Simulation summary

crystal; system; method; remark; result
charge-compensated Cd-doped tetragonal ZrO2 (P42/nmc) with Cd on 6.25% of cation sites and vacancies on 3.12% of O sites; zero stress, one Zr30Cd2O62 special quasirandom structure (SQS); r²SCAN+rVV10; not checked against measurements; "shortest lattice parameter of the pseudocubic cell 5.096 Å; second-longest pseudocubic lattice parameter 5.101 Å; largest pseudocubic lattice parameter 5.178 Å"
adsorbate-free Mo (110) facet; N atom (bonded to 2 H and C, and to Mo of the surface) of intact adsorbed aniline, coverage 0.89 × 10¹⁴ cm⁻²; RPBE ΔSCF on r²SCAN+rVV10 geometries; its lab check passed, but had no case like this; Fermi-referenced N 1s XPS binding energy calibrated to a single measured peak 400.48 eV
the reaction CH3CNC* + O* → CH2CNC* + OH* on Ru(0001); -; rev-vdW-DF2; -; "C-H separation at the saddle point for the dissociating bond 1.45 Å; d(H–O) at the transition state for the incipient bond 1.24 Å; absolute value of the transition-state imaginary frequency, frozen slab 1401 1/cm; net atomic Bader charges summed over the adsorbate in the transition state -1.55 e; ZPVE correction to the forward barrier height -0.14 eV"
the reaction SiI2OH* → SiIOH* + I* on Si-terminated tetragonal MoSi2(112); -; r²SCAN+rVV10//rev-vdW-DF2; the same calculation in rev-vdW-DF2 missed its lab check; intrinsic activation energy of the surface step, from the adsorbed reactant 0.17 eV